Calculated properties

Compound & Symmetry & System & Method & Remark & Result \\
\hline
monoclinic Li4CdN2 & C2/m, #12 & +2.4% biaxial strain in the (0001) plane, other dimensions held & DFT-HSE06 & - & onset of strong absorption (10 per μm) 2.882 eV; reflectance at 589 nm 20.96 %; refractive index at 589 nm 2.689; refractive index at 193 nm 1.536; extinction coefficient at 193 nm 1.534 \\
CoAsO4 & P2/m & - & r²SCAN+rVV10 & - & hole mass (harmonic mean over directions) 3.935 m_e; shear modulus (Hill average) 60.98 GPa; Young's modulus (Hill average) 149.5 GPa; Poisson's ratio (Hill average) 0.226 \\
triclinic C16H4F6P2Se2 & P-1, #2 & at 6 GPa & GLLB-SC & - & mean electron mass 3.09 m_e \\
tetragonal SrAuP & I-4m2, #119 & - & PET-OMat-S (machine-learned potential) & without LO-TO splitting & top optical phonon 313 cm-1 \\